| Crystal | Space group | Functional | Result |
|---|---|---|---|
| PtCu2Al | I-4m2, tetragonal | MACE-MPA-0 (machine-learned potential) | elastic constant C44 79.03 GPa; Poisson's ratio (Hill average) 0.352; longitudinal speed of sound in a polycrystal 4.574 km/s; transverse speed of sound in a polycrystal 2.185 km/s; elastic Debye temperature 308.7 K |
| Al4BSb5 | R3m, rhombohedral | PET-OMAD-S (machine-learned potential) | elastic constant C44 26.30 GPa; Poisson's ratio (Hill average) 0.276; Vickers hardness (empirical estimate) 4.377 GPa; longitudinal speed of sound in a polycrystal 4.562 km/s; transverse speed of sound in a polycrystal 2.537 km/s; elastic Debye temperature 281.0 K |
| NbHfCN | I-4m2, tetragonal | MACE-MPA-0 (machine-learned potential) | elastic constant C44 133.6 GPa; Poisson's ratio (Hill average) 0.265; longitudinal speed of sound in a polycrystal 6.931 km/s; transverse speed of sound in a polycrystal 3.921 km/s; elastic Debye temperature 573.9 K |
| MgCdSn2O6 | R3 | MACE-MPA-0 (machine-learned potential) | elastic constant C44 73.68 GPa; Poisson's ratio (Hill average) 0.297; longitudinal speed of sound in a polycrystal 6.388 km/s; transverse speed of sound in a polycrystal 3.431 km/s; elastic Debye temperature 494.9 K |
| TiZr2Al | I4/mmm, tetragonal | PET-MAD-S 1.6 (machine-learned potential) | elastic constant C44 57.81 GPa; Poisson's ratio (Hill average) 0.292; longitudinal speed of sound in a polycrystal 5.302 km/s; transverse speed of sound in a polycrystal 2.876 km/s; elastic Debye temperature 353.8 K |
| ordered InP0.2As0.8 | I-4m2, tetragonal | SOGGA11 | elastic constant C44 25.92 GPa; Poisson's ratio (Hill average) 0.349; Vickers hardness (empirical estimate) 2.874 GPa; longitudinal speed of sound in a polycrystal 3.941 km/s; transverse speed of sound in a polycrystal 1.897 km/s; elastic Debye temperature 208.1 K |
| La2NiZn | Fm-3m, cubic | DFT-PBEsol | elastic constant C44 14.36 GPa; Drude plasma energy (mean over directions) 5.053 eV; resistivity times mean free path, ρλ (mean over directions) 10.28 10⁻¹⁶ Ω m²; Poisson's ratio (Hill average) 0.383; longitudinal speed of sound in a polycrystal 3.378 km/s; transverse speed of sound in a polycrystal 1.469 km/s |
| La2Co4ZnGe3 | P-4m2 | MACE-MPA-0 (machine-learned potential) | elastic constant C44 49.52 GPa; Poisson's ratio (Hill average) 0.336; longitudinal speed of sound in a polycrystal 4.448 km/s; transverse speed of sound in a polycrystal 2.211 km/s; elastic Debye temperature 287.5 K |